Computed values

InGa3TeSeS2 (Cm) by r2SCAN+D3(BJ) → energy of formation -0.63 eV per atom